{"formula": "SnAs2S2Te2", "sg": "I-4m2, No. 119", "xc": "DFT (PBE)", "formation energy from the elements [eV per atom]": 0.13}
{"formula": "Li6ZnCl8", "sg": "Fm-3m, No. 225", "xc": "MACE-MPA-0 (machine-learned potential)", "formation energy from the elements [eV per atom]": -1.77}
{"formula": "Hg7S2Se5", "sg": "R3m, No. 160", "xc": "DFT (PBE)", "formation energy from the elements [eV per atom]": -0.17}
{"formula": "Eu4Al2Si3", "sg": "P6_3/mmc, No. 194", "xc": "PBE+U", "formation energy from the elements [eV per atom]": -0.25}
{"formula": "AgIn", "sg": "Pm-3m, No. 221", "xc": "MACE-MPA-0 (machine-learned potential)", "formation energy from the elements [eV per atom]": 0.02}
{"formula": "Li2AgSn", "sg": "F-43m, No. 216", "xc": "PET-MAD-S 1.6 (machine-learned potential)", "formation energy from the elements [eV per atom]": -0.38}
{"formula": "AlB4N5", "sg": "R3m, No. 160", "xc": "MACE-MPA-0 (machine-learned potential)", "formation energy from the elements [eV per atom]": -1.03}
{"formula": "CaMgCuO3", "sg": "Imm2, No. 44", "xc": "DFT (PBEsol)", "formation energy from the elements [eV per atom]": -2.01}
{"formula": "PdCuSn2", "sg": "Pnnm, No. 58", "xc": "RPBE", "formation energy from the elements [eV per atom]": -0.25}
{"formula": "TiNiGeSi", "sg": "Pmn21", "xc": "PET-OMat-S (machine-learned potential)", "formation energy from the elements [eV per atom]": -0.40}
{"formula": "ordered K0.5Li0.5NbO3", "sg": "R3m, No. 160", "xc": "r2SCAN meta-GGA", "formation energy from the elements [eV per atom]": -2.40}
{"formula": "ordered W0.75Mo0.25Te2", "sg": "Pmm2, No. 25", "xc": "DFT (PBE)", "remark": "doubtful: it includes the strain energy of another functional's geometry", "formation energy from the elements [eV per atom]": -0.01}
{"formula": "CaPbZr2O6", "sg": "P4/mmm, No. 123", "xc": "SCAN", "remark": "doubtful: it includes the strain energy of another functional's geometry", "formation energy from the elements [eV per atom]": -3.11}
{"formula": "La3Ni8B6", "sg": "Fmmm, No. 69", "xc": "DFT (PBE)", "formation energy from the elements [eV per atom]": -0.34}
{"formula": "B3As2Sb", "sg": "Cm, No. 8", "xc": "PET-MAD-S 1.6 (machine-learned potential)", "formation energy from the elements [eV per atom]": 0.07}
{"formula": "Ti3Nb", "sg": "I4/mmm", "xc": "PET-OMAD-S (machine-learned potential)", "formation energy from the elements [eV per atom]": 0.07}
{"formula": "TiCrO4", "sg": "Pmn2_1, No. 31", "xc": "r2SCAN meta-GGA", "remark": "doubtful: it includes the strain energy of another functional's geometry", "formation energy from the elements [eV per atom]": -2.67}
{"formula": "ordered InSe0.75S0.25", "sg": "P-3m1, No. 164", "case": "P-3m1-type order, 0% pairs of dissimilar atoms", "xc": "PBEsol+D3", "remark": "doubtful: it includes the strain energy of another functional's geometry", "formation energy from the elements [eV per atom]": -0.52}
{"formula": "Co2SnWO7", "sg": "Cm", "xc": "DFT (PBE)", "remark": "doubtful: it includes the strain energy of another functional's geometry", "formation energy from the elements [eV per atom]": -1.36}
{"formula": "Ba3ZrSn2O9", "sg": "P4/mmm", "xc": "PW91", "remark": "doubtful: it includes the strain energy of another functional's geometry", "formation energy from the elements [eV per atom]": -2.65}
{"formula": "Ca4PdO6", "sg": "R-3c, No. 167", "xc": "DFT (PBEsol)", "remark": "doubtful: it includes the strain energy of another functional's geometry", "formation energy from the elements [eV per atom]": -2.40}
{"formula": "cubic perovskite BaGeO3", "sg": "Pm-3m, No. 221", "case": "initial structure: C2/m", "xc": "PBEsol+D3", "remark": "doubtful: it includes the strain energy of another functional's geometry", "formation energy from the elements [eV per atom]": -2.28}
{"formula": "Co2PtPdSi4", "sg": "Pm", "xc": "SCAN", "remark": "doubtful: it includes the strain energy of another functional's geometry", "formation energy from the elements [eV per atom]": -0.63}
{"formula": "ordered MoSe1.75S0.25", "sg": "Cm, No. 8", "xc": "PBE+D3(BJ)", "formation energy from the elements [eV per atom]": -0.72}